First-principles data

At the r²SCAN+rVV10 level, the reaction Hf(NMe2)4 → Hf(NMe2)3* + NMe2* (Hf(NMe2)4 = tetrakis(dimethylamido)hafnium) at a full inhibitor layer of ethanol (bound by EtOH → C2H5O* + ½ H2; 4.7 per nm²), less one molecule per cell, on clean Cu(111) surface (lateral cell area: 1.48 nm²) (remark: an unconfirmed saddle; the inhibitors move aside, over an unknown barrier) shows a dTS(Hf–N), reacting atoms of 3.21 Å, a dTS(Hf–Cu), reacting atoms of 3.91 Å and a dTS(N–Cu), reacting atoms of 2.09 Å.